Calculated properties

an Al vacancy near the interface of SiO2 on the polar faces of Al0.25Ga0.75N, 0.6 Å into the Al0.25Ga0.75N from interface 1, the metal face, (0001), of Al0.25Ga0.75N against SiO2, at a site bonded to 3 N + 1 O by HISS (remark: one site in one model; a metastable level in HSE06; includes a wider rearrangement of the stack; the same calculation in HSE06 missed its lab check) => (+2/+1) charge transition level above the VBM of Al0.25Ga0.75N 2.13 eV
interfacial N dangling bond backed by two Ga and one Al, with F added, in Si3N4 on the polar faces of Al0.25Ga0.75N, 1.1 Å deep in Al0.25Ga0.75N, interface 2, N-face (000-1) Al0.25Ga0.75N/Si3N4 by HSE06 (remark: one site in one model; a metastable level; a lower structure may be missing; the carrier is trapped on other atoms nearby; this method missed its lab check) => (+1/0) charge transition level above the VBM of Al0.25Ga0.75N 1.35 eV
H interstitial defect near the Al2O3–Al0.25Ga0.75N(0001) interface, in a-Al2O3, 2.1 Å from interface 2 with the N face (000-1) of Al0.25Ga0.75N, relaxed with 1 O bond(s) at charge +1 and 2 Al bond(s) at charge -1 by TASK (remark: one site in one model; a metastable level in HSE06; its depth differs with its charge; the same calculation in HSE06 missed its lab check) => (0/-1) charge transition level above the VBM of Al0.25Ga0.75N 0.58 eV